Formula, Space group, Method, Electron band mass [m0]
Cd4Hg2Se2TeS3, C2, r²SCAN, 0.07